We ran DFT (r2SCAN) on Cu3AsS4 (space group P-43m) and found that its average DOS within approximately ±0.4 eV of the Fermi level is 0.341 states/eV per atom.